{"compound": "O3≡Si• dangling bond near the SiO2/Si0.5Ge0.5(001) interface, with the Si0.5Ge0.5 pseudomorphically strained to Si", "system": "3.6 Å into the amorphous SiO2 from interface 2, total charge 0, reaction: Si-H + H2O → Si-OH + H2", "method": "r2SCAN + harmonic transition-state theory", "remark": "one path at one site in one model; an end point may not be fully relaxed; the products have a lower arrangement; only H's modes are counted; no tunnelling; not checked against measurements", "hydrogen/deuterium rate ratio of the back reaction at 125 °C": 1.7, "hydrogen/deuterium rate ratio of the back reaction at 400 °C": 1.9}
{"compound": "interface-adjacent O vacancy for o-HfO2(100) on a-SiO2", "system": "1.9 Å into the amorphous SiO2 from interface 1, total charge 0, reaction: Si-Si + H2 → Si-H + H-Si", "method": "r2SCAN + harmonic transition-state theory", "remark": "one path at one site in one model; may include a change elsewhere in the stack; the products have a lower arrangement; only H's modes are counted; no tunnelling; not checked against measurements", "hydrogen/deuterium rate ratio of the back reaction at 125 °C": 2.9, "hydrogen/deuterium rate ratio of the back reaction at 400 °C": 2.0}